{"compound": "Sn2Si4C5Ge", "space_group": "Cm", "system": "substitutional Sb impurity at the Si site (site 1 of 4), 1/12 substitution", "method": "r2SCAN+SOC", "electronic density of states near the Fermi level (within about 0.4 eV) [states/eV per atom]": 0.093}
{"compound": "TaSiC2", "space_group": "P3m1", "system": "substitutional N impurity at the C site (site 5 of 6), 1/18 substitution", "method": "DFT (PBE)", "electronic density of states near the Fermi level (within about 0.4 eV) [states/eV per atom]": 0.322}
{"compound": "C15 Pt2Ca", "system": "substitutional Au impurity at the Pt site, 25% Au substitution", "method": "PW91", "electronic density of states near the Fermi level (within about 0.4 eV) [states/eV per atom]": 0.520}
{"compound": "Ag5Pb2O6", "space_group": "P-31m", "method": "SCAN", "electronic density of states near the Fermi level (within about 0.4 eV) [states/eV per atom]": 0.111}
{"compound": "Ge2SiC", "space_group": "P-4m2", "system": "Al substituting for Ge, 1 in 16", "method": "DFT (r2SCAN)", "electronic density of states near the Fermi level (within about 0.4 eV) [states/eV per atom]": 0.113}
{"compound": "MoVS2Se2", "space_group": "P-6m2", "system": "neutral V vacancy, 24-atom cell", "method": "rev-vdW-DF2", "electronic density of states near the Fermi level (within about 0.4 eV) [states/eV per atom]": 0.270, "M_tot per cell [μB]": 0.000, "maximum local spin moment [μB]": 0.000}
{"compound": "Si6C4SnGe", "space_group": "P1", "method": "DFT (r2SCAN)", "electronic density of states near the Fermi level (within about 0.4 eV) [states/eV per atom]": 0.186}
{"compound": "niobium molybdenum selenide NbMoSe4", "space_group": "Pmmn", "method": "PBE+D3(BJ)", "remark": "doubtful", "electronic density of states near the Fermi level (within about 0.4 eV) [states/eV per atom]": 0.492}
{"compound": "titanium tin sulfide TiSnS4", "space_group": "P2/m", "method": "PBE+D3(BJ)", "electronic density of states near the Fermi level (within about 0.4 eV) [states/eV per atom]": 0.199}
{"compound": "Cu3PAs", "space_group": "Pmm2", "method": "r2SCAN+rVV10", "electronic density of states near the Fermi level (within about 0.4 eV) [states/eV per atom]": 0.473}
{"compound": "cobalt vanadium silicide Co3V2Si4", "space_group": "P-3m1", "method": "DFT (PBEsol)", "electronic density of states near the Fermi level (within about 0.4 eV) [states/eV per atom]": 0.486}
{"compound": "Co-Ag-Cu compound CoAg2Cu", "space_group": "Cm", "system": "neutral vacant Cu site (next to 5 Ag, 2 Co and 5 Cu), 24 atoms per supercell", "method": "vdW-DF", "electronic density of states near the Fermi level (within about 0.4 eV) [states/eV per atom]": 0.927, "spin polarisation in the vicinity of the Fermi level [%]": -67.15, "M_tot per cell [μB]": 9.847, "maximum local spin moment [μB]": 1.672}
{"compound": "MoNbSe2Te2", "space_group": "P-6m2", "system": "substitutional Ta impurity at the Nb site, 1/4 substitution", "method": "r2SCAN+rVV10", "remark": "doubtful", "electronic density of states near the Fermi level (within about 0.4 eV) [states/eV per atom]": 0.405}
{"compound": "Si2CGe", "space_group": "R3m", "system": "neutral Ge antisite on the C site, 28 atoms per supercell", "method": "GFN1-xTB (tight binding)", "remark": "doubtful: it relaxed to a cell whose proportions differ from the given one's by over 8%", "electronic density of states near the Fermi level (within about 0.4 eV) [states/eV per atom]": 0.140}
{"compound": "magnesium zirconium indium carbide MgZrInC", "space_group": "P-6m2", "system": "neutral vacant Zr site, 32 atoms per supercell", "method": "rev-vdW-DF2", "electronic density of states near the Fermi level (within about 0.4 eV) [states/eV per atom]": 0.400}
{"compound": "yttrium ruthenium aluminum silicide YRu3AlSi", "space_group": "P-6m2", "system": "substitutional Sc impurity at the Y site, 1/6 substitution", "method": "DFT (r2SCAN)", "electronic density of states near the Fermi level (within about 0.4 eV) [states/eV per atom]": 0.854}